Computed values

## CeCdN₂ (space group R3̄m, #166)
DFT-r2SCAN results
formation enthalpy: -0.75 eV/atom

## hexagonal lanthanum bromide
time-dependent LDA results
main EELS peak energy (TDDFT): 25.1 eV